At the DFT-HSE06 level, ScAgS2O8 (C2/m) shows a calculated band gap of 5.22 eV.
According to MACE-MPA-0 (machine-learned potential), Zr5Si4 (R-3m, No. 166) has an atomic volume of 20.1 A^3/atom.
At the DFT-PBEsol level, Gd2Mn2O7 (C2/m, No. 12) ([100] axis strained uniaxially by -2.4%) shows a magnetic moment per atom of 1.82 Bohr magnetons per atom.
According to r2SCAN+D3(BJ), ordered TiVS0.5Se3.5 (P3m1, No. 156) has an enthalpy of formation of -1.01 eV atom⁻¹.
At the r2SCAN+rVV10 level, C4Cl6Ge2O4Ru (P21/c, No. 14) (at 2 GPa) (remark: doubtful) shows a harmonic mean of the directional hole effective masses of 3.265 m₀.
At the DFT-r2SCAN level, TiRu3 (Imm2) (on the lattice of CrRu3) shows a mean nearest-neighbour distance of 2.584 Å and an avg. NN distance at the Ti site (12 neighbors) of 2.646 Å.
At the DFT-PBEsol level, ordered Ta0.5Nb0.5C (C2/m, No. 12) shows an atomic volume of 12.9 A^3/atom.
According to vdW-DF-cx, CuSn (P6/mmm, No. 191) (remark: doubtful) has an electronic density of states near the Fermi level (within about 0.2 eV) of 0.402 states/eV per atom.